Simulation summary

## zinc blende SiC, $\mathrm{Ga_{C}}$ defect, q = +2, spin state 2S = 3
HSE results
remark: its small supercell probably lowers the symmetry; from a small supercell, whose images affect the defect strongly
Ga–Si interatomic distance (4 closest Si neighbours): 2.25 Å
k$_{stretch}$(Ga–Si) for the 4 nearest Si atoms: 11.4 eV/Å²